{"formula": "hydroxylated monoclinic HfO2(-111), with 2.3 terminal OH and 2.3 bridging OH per nm²", "case": "surface O atom (bonded to H and Hf, and to Al of the adsorbate; 0.1 Å above the adsorbate-free surface's top heavy atom) beside the adsorbed product of the step O-H* + AlMe3 → O-AlMe2* + CH4, coverage 0.76 per nm²", "xc": "PBEsol ΔSCF on r2SCAN+rVV10 geometries", "remark": "its lab check passed, but had no case like this; the product may have lower forms", "O 1s core-level binding energy (CLBE, from the surface's pre-adsorption vacuum level, aligned to one measured peak) [eV]": 537.24, "O 1s core-level shift with respect to the substrate line [eV]": 1.89}